DFT results

1. C13H14OS (P-1, no. 2): r2SCAN+rVV10 C 2p orbital occupancy per atom 2.8, occupied C 2p band center relative to the valence band maximum -4.87 eV, H 1s orbital occupancy per atom 0.7, occupied H 1s band center relative to the valence band maximum -5.18 eV, O 2p orbital occupancy per atom 4.1, occupied O 2p band center relative to the valence band maximum -5.80 eV
2. Ba2CaZn3F12 (R-3m, no. 166): r²SCAN Ba 5p orbital occupancy per atom 5.9, occupied Ba 5p band center relative to the valence band maximum -10.27 eV, Zn 3d orbital occupancy per atom 10, occupied Zn 3d band center relative to the valence band maximum -3.11 eV, F 2p orbital occupancy per atom 5.8, occupied F 2p band center relative to the valence band maximum -2.77 eV
3. LaPd2Al8 (C2/m, no. 12): r²SCAN La 5d orbital occupancy per atom 2.5, occupied La 5d band centre relative to EF -2.60 eV, La 4f orbital occupancy per atom 0.2, occupied La 4f band centre relative to EF -1.49 eV, Pd 4d orbital occupancy per atom 9.3, occupied Pd 4d band centre relative to EF -4.50 eV
4. Mn2As3 (C2/m, no. 12): r²SCAN Mn 3d orbital occupancy per atom 5.5, occupied Mn 3d band centre relative to EF -3.22 eV, As 4s orbital occupancy per atom 1.8, occupied As 4s band centre relative to EF -11.04 eV, As 4p orbital occupancy per atom 3.7, occupied As 4p band centre relative to EF -3.18 eV